crystal	symmetry	method	result
tetragonal Sc2PtAu	P4/mmm	r2SCAN	ρλ figure of merit along the worst transport axis 8.83 ×10⁻¹⁶ Ω m²
hexagonal Cm3CoAl3Ge2	P-62m	r2SCAN	ρλ figure of merit along the worst transport axis 37.8 ×10⁻¹⁶ Ω m²; degree of spin polarization of the current 67 %
TaNb14Au	P4/mmm	r2SCAN	ρλ figure of merit along the worst transport axis 7.59 ×10⁻¹⁶ Ω m²
orthorhombic Hf3NbRu4	Pmmm	r2SCAN	ρλ figure of merit along the worst transport axis 27.7 ×10⁻¹⁶ Ω m²
hexagonal Sc6MnSn2	P-62m	r2SCAN	ρλ figure of merit along the worst transport axis 64.6 ×10⁻¹⁶ Ω m²; degree of spin polarization of the current -15 %
BiRh3Te5	P2/m	r2SCAN	ρλ figure of merit along the worst transport axis 34.5 ×10⁻¹⁶ Ω m²
tetragonal Zr2AuGa	P4/mmm	r2SCAN	ρλ figure of merit along the worst transport axis 17.2 ×10⁻¹⁶ Ω m²; degree of spin polarization of the current -10 %
orthorhombic Ti2NbMo3	Imma	r2SCAN	ρλ figure of merit along the worst transport axis 7.23 ×10⁻¹⁶ Ω m²
orthorhombic Y4GaCTe	Cmcm	r2SCAN	ρλ figure of merit along the worst transport axis 39.3 ×10⁻¹⁶ Ω m²
trigonal Pt4Cu3Al2	P-3m1	r2SCAN	ρλ figure of merit along the worst transport axis 27.4 ×10⁻¹⁶ Ω m²
RhPt9Al2	P4/mmm	r2SCAN	ρλ figure of merit along the worst transport axis 15.0 ×10⁻¹⁶ Ω m²; degree of spin polarization of the current 6 %
Ba4AgAu3	Pmm2	r2SCAN	ρλ figure of merit along the worst transport axis 32.7 ×10⁻¹⁶ Ω m²
monoclinic Mg2MnTaN4	P2/m	r2SCAN	ρλ figure of merit along the worst transport axis 57.5 ×10⁻¹⁶ Ω m²; degree of spin polarization of the current 7 %
orthorhombic WNi2	Immm	r2SCAN	ρλ figure of merit along the worst transport axis 16.7 ×10⁻¹⁶ Ω m²
orthorhombic LaAg3	Cmcm	r2SCAN	ρλ figure of merit along the worst transport axis 35.2 ×10⁻¹⁶ Ω m²
tetragonal ScAuGa2	P4/mmm	r2SCAN	ρλ figure of merit along the worst transport axis 11.8 ×10⁻¹⁶ Ω m²